Computed values

Task: estimate the vdW-DF-cx result for the hafnium tritelluride (001) surface [P2_1/m, #11].
Answer: work function 4.96 eV

Task: estimate the DFT-r2SCAN result for a (10-1)-oriented surface of hafnium nitride Hf6N5 [C2/m, #12].
Answer: surface energy 1.67 J/m2

Task: estimate the r2SCAN+D4 result for the Br4Nb3Te2 (100) surface [C2/m, #12].
Answer: ionization energy 4.84 eV

Q: What does r2SCAN+rVV10 give for the barium lanthanum antimonide BaLa3Sb2 [P4/nmm, #129]?
A: The density is 6.30 g/cm³, the cohesive energy is 4.49 eV/atom and the states at Fermi level is 0.83 per eV per atom.

Q: What does DFT-r2SCAN give for NpAl3 [Pm-3m]?
A: The density is 6.80 g/cm³, the energy above competing phases is 31 meV/atom, the cohesive energy is 4.13 eV/atom and the states at Fermi level is 0.48 per eV per atom.
In the lab, NpAl3 (Pm-3m) shows a density of 6.817 g/cm³ (X-ray density).

Task: estimate the DFT-r2SCAN result for the bismuth indium oxide BiIn3O6 [Ia-3, #206].
Answer: volume 14.1 Å³/atom

Task: estimate the r2SCAN+rVV10 result for Na6Ca(SO4)4 [P21/c].
Answer: volume 12.6 Å³/atom

Task: estimate the evGW0 result for Cd3Se2Te [P3m1, #156].
Answer: calculated band gap 1.28 eV

Q: What does r2SCAN+rVV10 give for As9Ca11Cd10LaSe9 [Cm, #8]?
A: The bulk modulus is 55 GPa.

Q: What does DFT-r2SCAN give for Ga7O28Si8Tc [P2, #3]?
A: The density is 4.53 g/cm³, the energy above competing phases is 89 meV/atom and the cohesive energy is 5.72 eV/atom.

Q: What does DD-RSH-CAM with spin-orbit coupling give for BrI4KSn2 [I4/mcm, #140]?
A: The calculated band gap is 2.92 eV.

Q: What does DFT-r2SCAN give for Al2TeS4 [P4/mcc]?
A: The formation energy is -0.75 eV/atom.

Task: estimate the DFT-HSE06 result for the nickel tantalum oxide Ni4Ta2O9 [P-3c1, #165].
Answer: net magnetic moment 0.00 μB/atom

Task: estimate the r2SCAN+rVV10 result for the sodium iron sulfide Na4FeS4 [P-42_1c, #114].
Answer: density 2.36 g/cm³, energy above competing phases 92 meV/atom and cohesive energy 3.41 eV/atom

Task: estimate the DFT-r2SCAN result for TiV2Mn2Co intermetallic [P-3m1, #164].
Answer: bulk modulus 149 GPa

Q: What does DFT-r2SCAN give for the aluminum rhodium oxide AlRhO3 [R-3, #148]?
A: The volume is 9.6 Å³/atom.

Q: What does r2SCANh give for the scandium hafnium lead nitride Sc2HfPb2N2 [P-3m1, #164]?
A: The density is 9.32 g/cm³ and the energy above competing phases is 115 meV/atom.

Q: What does r2SCAN+rVV10 give for Ti2TaFe6AlSi2 [Immm]?
A: The formation energy is -0.44 eV/atom.

Task: estimate the DFT-r2SCAN result for the yttrium iron osmium silicide Y2FeOs3Si4 [P-4m2, #115].
Answer: shear modulus 88 GPa and Young's modulus 224 GPa

Q: What does DFT-r2SCAN give for the zinc iron tantalum nitride Zn3FeTa2N6 [P2_1, #4]?
A: The bulk modulus is 154 GPa.

Q: What does r2SCAN+rVV10, without spin-orbit coupling, averaged at 300 K, over all directions give for the calcium dysprosium oxide CaDy2O4 [Fd-3m, #227]?
A: The mean hole mass is 1.89 mₑ.

Task: estimate the r2SCAN+rVV10 result for the barium strontium tin oxide Ba3Sr2Sn4O13 [Cmcm, #63].
Answer: volume 14.3 Å³/atom

Q: What does DFT-r2SCAN give for La4Ni13 intermetallic [R-3m, #166] (remark: the magnetic order is undecided)?
A: The net magnetic moment is 0.00 μB/atom.

Task: estimate the DFT-r2SCAN result for a (0001)-oriented surface of potassium hafnium nitride KHf2N3 [P-3m1, #164] (remark: may be polar).
Answer: surface energy 2.10 J/m2